First-principles data

According to HSE12, orthorhombic Fe3CoNi2Ge3 in #38 has a calculated bandgap of 0.0 eV.
According to r²SCAN, a neutral gallium-site vacancy (site 2 of 3) in monoclinic YCu6Ga6 in #12 (supercell size: 26 atoms) has an average outward displacement of the defect's nearest neighbors of -0.040 Å and a maximum displacement of a host atom from its unrelaxed position of 0.154 Å.
At the AM05 level, triclinic TiRhPtPd in #2 shows a calculated bandgap of 0.0 eV.
According to EAM (force field), orthorhombic Au6Cu5 in #71 has a mean atomic volume of 15 Å3/atom.
According to DFT-LDA, Cd substituting for Ga (site 1 of 5) in In3Ga5Sb8 in P3m1 (1 in 15) (remark: doubtful: it includes the strain energy of another functional's geometry) has a ΔE_sub of 0.3 eV.
According to r2SCAN-L, triclinic Ca6GaAu7 in #1 (dopants far apart) has a density of states within about 0.4 eV of the Fermi energy of 0.482 states/eV per atom.
At the r²SCAN level, monoclinic BaPt2Sb2(110) surface in #12 (film thickness 4.8 Å) shows a surface energy of 0.5 J m-2.
At the HSEsol+SOC level, the (110) surface of LaYRuCu in F-43m (9.8 Å film) shows a WF of 2.9 eV.
At the r²SCAN level, hexagonal SrCaNiSi3 in #189 shows a mean atomic volume of 21 Å3/atom.
At the r²SCAN level, a neutral zirconium-site vacancy (site 5 of 5) in tetragonal ScZr12Al3 in #123 (supercell size: 32 atoms) shows an average outward displacement of the defect's nearest neighbors of -0.013 Å and a maximum displacement of a host atom from its unrelaxed position of 0.057 Å.
According to GGA-PBEsol, a neutral Pb vacancy (site 2 of 2) in CsNaPb2Br6 in R3 (40-atom cell, from the pure elements) has an E_form of 3.5 eV.
At the GGA-PBEsol level, a (001) slab of Ir6NiGa5 (t_film ≈ 13 Å, surface ∥ parent {110}_cubic, outermost Ga → Al) shows a WF of 5.2 eV.